Simulation summary

r²SCAN with HSE06's shift gives melt-quenched amorphous Si–C–N–H (64 at.% Si, 20 at.% C, 8 at.% N and 8 at.% H, mass density 2.433 g cm⁻³) (remark: a learned potential made the glass; this method failed a lab check: refractive index) an index of refraction at 633 nm of 3.435.

r²SCAN with HSE06's shift predicts that amorphous Sn13Sb8Te79 (remark: a learned potential made the glass) has an index of refraction at 1550 nm of 5.146.

r²SCAN with HSE06's shift gives melt-quenched amorphous Si0.84Y0.16O1.92 (remark: a learned potential made the glass) a calculated Tauc gap of 6.70 eV and an index of refraction at 633 nm of 1.557.

r2SCAN meta-GGA predicts that melt-quenched amorphous S29Sb30Se41 (remark: a learned potential made the glass) has a static relative permittivity of 20.3.

r2SCAN meta-GGA predicts that melt-quenched amorphous Si–H (58 at.% Si and 42 at.% H, mass density 1.839 g cm⁻³) (remark: a learned potential made the glass) has a static relative permittivity of 9.15.

r²SCAN with HSE06's shift gives melt-quenched amorphous Hf0.58Sr0.42O1.58 (remark: a learned potential made the glass) a calculated Tauc gap of 5.43 eV and an index of refraction at 633 nm of 1.925.

r²SCAN+rVV10 predicts that melt-quenched amorphous Y0.7Zr0.18Ti0.12O1.65 (remark: a learned potential made the glass) has a volumetric mass density of 5.084 g/cc, a Young modulus of 115 GPa, an average cation CN of 6.24, a mean nearest-neighbour bond distance of 2.228 Å and an energy of formation ΔEf of -3.76 eV atom⁻¹.

r²SCAN with HSE06's shift gives melt-quenched amorphous Al0.68Mg0.25B0.07O1.375 (remark: a learned potential made the glass) a calculated Tauc gap of 5.22 eV and an index of refraction at 633 nm of 1.655.

r²SCAN+rVV10 predicts that melt-quenched amorphous Si–H (77 at.% Si and 23 at.% H, mass density 2.113 g cm⁻³) (remark: a learned potential made the glass) has a Young modulus of 84.6 GPa, a mean nearest-neighbour bond distance of 2.344 Å, an energy of formation ΔEf of 0.223 eV atom⁻¹ and a P of 1.4 GPa.

r²SCAN+rVV10 predicts that melt-quenched amorphous Ge30Se32Si38 (remark: a learned potential made the glass) has a volumetric mass density of 3.974 g/cc, a Young modulus of 60.5 GPa, an average coordination number Z of 3.35, a mean nearest-neighbour bond distance of 2.392 Å and an energy of formation ΔEf of -0.0432 eV atom⁻¹.

r²SCAN+rVV10 predicts that melt-quenched amorphous Si0.74Y0.17Al0.09OxNy (N/(N+O) = 0.69) (remark: a learned potential made the glass) has a volumetric mass density of 3.457 g/cc, a Young modulus of 184 GPa, an average cation CN of 4.43, a mean nearest-neighbour bond distance of 1.896 Å and an energy of formation ΔEf of -1.80 eV atom⁻¹.

r2SCAN meta-GGA predicts that a-Cu15P19Si10W56 (remark: a learned potential made the glass) has a volumetric mass density of 13.56 g/cc, an average coordination number Z of 11.4, a mean nearest-neighbour bond distance of 2.731 Å and an energy of formation ΔEf of 0.127 eV atom⁻¹.

r2SCAN meta-GGA predicts that melt-quenched amorphous Si0.79B0.21O1.895 (remark: a learned potential made the glass) has a static relative permittivity of 3.70.

r²SCAN+rVV10 gives melt-quenched amorphous Al0.7B0.25Zr0.05OxNy (N/(N+O) = 0.23) (remark: a learned potential made the glass) a volumetric mass density of 3.037 g/cc, a Young modulus of 147 GPa, an average cation CN of 4.15, a mean nearest-neighbour bond distance of 1.780 Å and an energy of formation ΔEf of -2.60 eV atom⁻¹.

r²SCAN+rVV10 predicts that melt-quenched amorphous Si0.71Ge0.21Mg0.08O1.92 (remark: a learned potential made the glass) has a volumetric mass density of 2.627 g/cc, a Young modulus of 66.1 GPa, an average cation CN of 4.05, a mean nearest-neighbour bond distance of 1.682 Å and an energy of formation ΔEf of -2.68 eV atom⁻¹.

r²SCAN+rVV10 predicts that amorphous Hf51Al23Sc18Zr8 oxynitride with 43% N (remark: a learned potential made the glass) has a volumetric mass density of 7.399 g/cc, a Young modulus of 165 GPa, an average cation CN of 5.49, a mean nearest-neighbour bond distance of 2.085 Å and an energy of formation ΔEf of -2.73 eV atom⁻¹.

r²SCAN+D3 gives melt-quenched amorphous As37Se43Si20 (remark: a learned potential made the glass) a per-atom formation energy of -0.148 eV atom⁻¹.

r²SCAN with HSE06's shift predicts that amorphous In57Ga33Si10 oxide (remark: a learned potential made the glass) has an index of refraction at 633 nm of 1.977.

r²SCAN+rVV10 predicts that melt-quenched amorphous Si0.62Al0.23B0.09La0.06O1.81 (remark: a learned potential made the glass) has a volumetric mass density of 2.633 g/cc, a Young modulus of 67.2 GPa, an average cation CN of 4.12, a mean nearest-neighbour bond distance of 1.736 Å and an energy of formation ΔEf of -3.02 eV atom⁻¹.

r²SCAN with HSE06's shift gives melt-quenched amorphous Zn0.66Ga0.17Ge0.17O1.255 (remark: a learned potential made the glass) an index of refraction at 633 nm of 1.954.

r2SCAN meta-GGA gives amorphous Co57Ni27Y16 (remark: a learned potential made the glass) a volumetric mass density of 7.754 g/cc, a mean nearest-neighbour bond distance of 2.661 Å and an energy of formation ΔEf of -0.0134 eV atom⁻¹.

r2SCAN meta-GGA gives melt-quenched amorphous Ge36S14Se50 (remark: a learned potential made the glass) a static relative permittivity of 8.46.

r²SCAN+rVV10 predicts that melt-quenched amorphous Zr0.58La0.25Ti0.17O1.875 (remark: a learned potential made the glass) has a volumetric mass density of 5.456 g/cc, a Young modulus of 115 GPa, an average cation CN of 6.47, a mean nearest-neighbour bond distance of 2.206 Å and an energy of formation ΔEf of -3.66 eV atom⁻¹.

a learned potential predicts that melt-quenched amorphous Si0.7Al0.24La0.06OxNy (N/(N+O) = 0.36) has a volumetric mass density of 3.012 g/cc, a total atomic number density of 79.69 atoms/nm³ and an average cation coordination of 4.241.

r²SCAN with HSE06's shift predicts that amorphous Hf62Zr28Si10 oxide (remark: a learned potential made the glass) has a calculated Tauc gap of 5.26 eV and an index of refraction at 633 nm of 2.060.

r2SCAN meta-GGA predicts that melt-quenched amorphous As37Se63 (remark: a learned potential made the glass) has a static relative permittivity of 10.2.

r²SCAN+rVV10 gives melt-quenched amorphous Ti0.78Hf0.22O2 (remark: a learned potential made the glass) a volumetric mass density of 5.293 g/cc, a Young modulus of 130 GPa, an average cation CN of 5.88, a mean nearest-neighbour bond distance of 1.985 Å and an energy of formation ΔEf of -3.40 eV atom⁻¹.

r2SCAN meta-GGA gives melt-quenched amorphous Al0.58Si0.26K0.16O1.47 (remark: a learned potential made the glass) a static relative permittivity of 6.35.

r²SCAN with HSE06's shift predicts that melt-quenched amorphous Ga16Ge40Te44 (remark: a learned potential made the glass) has an index of refraction at 1550 nm of 4.525.

r²SCAN with HSE06's shift predicts that amorphous Si29As27Ge9Se35 (remark: a learned potential made the glass) has an index of refraction at 1550 nm of 2.862.

r²SCAN+rVV10 predicts that melt-quenched amorphous Sn0.33Zn0.3Zr0.23Hf0.14O1.7 (remark: a learned potential made the glass) has a volumetric mass density of 6.446 g/cc, a Young modulus of 122 GPa, an average cation CN of 5.56, a mean nearest-neighbour bond distance of 2.068 Å and an energy of formation ΔEf of -2.49 eV atom⁻¹.

r²SCAN with HSE06's shift predicts that melt-quenched amorphous Si–C–H (52 at.% Si, 23 at.% C and 25 at.% H, mass density 2.187 g cm⁻³) (remark: a learned potential made the glass; this method failed a lab check: refractive index) has an index of refraction at 633 nm of 3.072.